First-principles data

With r2SCAN meta-GGA, we obtain for PdBi intermetallic (space group P6_3/mmc) a rms displacement at 298 K (Pd, c) of 0.092 Å, a rms displacement at 298 K (Pd, perpendicular to c) of 0.120 Å, a rms displacement at 298 K (Bi, c) of 0.110 Å and a rms displacement at 298 K (Bi, perpendicular to c) of 0.100 Å.
With r2SCAN meta-GGA, we obtain for Tb3Mn3Ga2Si (space group P-62m) a rms displacement at 298 K (Si, c) of 0.079 Å and a rms displacement at 298 K (Si, perpendicular to c) of 0.101 Å.
With r2SCAN meta-GGA, we obtain for Zr5Sb3As (space group P6_3/mcm) a rms displacement at 298 K (Zr, c) of 0.081 Å, a rms displacement at 298 K (Zr, perpendicular to c) of 0.074 Å, a rms displacement at 298 K (Sb, c) of 0.080 Å, a rms displacement at 298 K (Sb, perpendicular to c) of 0.069 Å, a rms displacement at 298 K (As, c) of 0.082 Å and a rms displacement at 298 K (As, perpendicular to c) of 0.073 Å.
Calculations on ordered MgSn0.5Si0.5P2 (space group I-4) with r2SCAN meta-GGA yield a rms displacement at 298 K (P, c) of 0.096 Å and a rms displacement at 298 K (P, perpendicular to c) of 0.091 Å.